DFT results

r2SCAN+U gives tetragonal MnLaSrO4 (#107) a closest Mn–O contact distance of 1.93 Å, a closest La–O contact distance of 2.33 Å and a closest Sr–O contact distance of 2.44 Å. r2SCAN+rVV10 predicts that monoclinic C15H15CuNO5 (#4) has a closest H–O contact distance of 0.98 Å, a closest H–C contact distance of 1.08 Å, a closest C–O contact distance of 1.25 Å, a closest N–C contact distance of 1.29 Å, a shortest C–C distance of 1.38 Å and a closest N–Cu contact distance of 1.90 Å. r2SCAN+rVV10 predicts that monoclinic NaAsF4 (#14) has a closest As–F contact distance of 1.77 Å and a closest Na–F contact distance of 2.23 Å. r2SCAN+rVV10 gives Na3Bi2VSe6 (C2/m) a closest V–Se contact distance of 2.62 Å, a closest Bi–Se contact distance of 2.91 Å and a closest Na–Se contact distance of 2.92 Å. r²SCAN gives Pr5Sn3 (P63/mcm) a closest Pr–Sn contact distance of 3.22 Å. r²SCAN predicts that CeFe3B2 (Cmmm) has a closest Fe–B contact distance of 2.10 Å and a closest Ce–Fe contact distance of 2.90 Å. r²SCAN predicts that rhombohedral SnGaPdBa (#160) has a closest Pd–Ga contact distance of 2.61 Å, a closest Pd–Sn contact distance of 2.78 Å and a closest Ba–Ga contact distance of 3.44 Å. r2SCAN+U+rVV10 gives orthorhombic trivanadium heptaoxide (V3O7) (#59) a closest V–O contact distance of 1.58 Å.